1. gas-phase reaction BH2(SMe) → BH + MeSH: transition-state theory on r2SCAN-D4//PBE0-D3(BJ) (remark: not checked against measurements; the saddle lies below the separated products; the program warned about an electronic state) log10[k∞(200 °C)/s⁻¹] -35.4, log10[k∞(300 °C)/s⁻¹] -26.2, log10[k∞(400 °C)/s⁻¹] -19.7
2. decomposition of adsorbed CH3NCH to adsorbed CH3N and adsorbed CH on the Mo(110) surface: RPBE//rev-vdW-DF2 reaction barrier measured from the adsorbed reactant 0.79 eV